Calculated properties

Within r2SCAN on r2SCAN+rVV10 geometries, a C atom (in C5H14InO; bonded to 3 H and C; one of 2 alike) of reacted InMe2(OiPr) (turned into C5H14InO (with H from the slab, on O)) on α-cristobalite SiO2(101) with 4.9 single silanols per nm² (coverage 0.61 per nm²) (remark: other products may be lower) is found to have a Bader charge on C in the ground state of 0.02 e, a final-state partial charge on C from Bader analysis, including the charge of the core hole of -1.10 e, an adsorbate Bader electron gain in the core-hole state (overstates charge transfer) of 0.06 and a highest minus lowest initial-state C 1s core-level shift (CLS) among like atoms of 0.24 eV.